{"formula": "clean α-Al2O3(0001)", "case": "surface Al atom (bonded to 3 O, and to F of the adsorbate; 0.4 Å above the adsorbate-free surface's top heavy atom) beside intact adsorbed SiF4, θ = 0.73 nm⁻²", "xc": "r2SCAN ΔSCF on r2SCAN+rVV10 geometries", "remark": "its lab check passed, but had no case like this; partly dissociated, with a bond stretched by over 18%; its calibration, in a metal, may not carry over; a bond of the surface opens", "Al 2p3/2 binding energy (referenced to the vacuum level of the adsorbate-free surface, calibrated to one measured line) [eV]": 79.48}